Simulation summary

Q: What does r2SCAN+rVV10 give for the reaction WF6 → WF5* + F* at a full inhibitor layer of butanethiol (bound by BuSH → C4H9S* + ½ H2; 5.6 per nm²) on bare TiN(100) (1.78 nm² cell) (remark: an unconfirmed saddle; other bonds change too; the inhibitors move aside, over an unknown barrier; the reference layer relaxed to a lower form)?
A: The Bader charge on the reacting Ti atom in the transition state is 1.99 e, the Bader charge on the reacting N atom in the transition state is -1.75 e, the Bader charge on the reacting W atom in the transition state is 2.83 e and the Bader charge on the reacting F atom in the transition state is -0.70 e.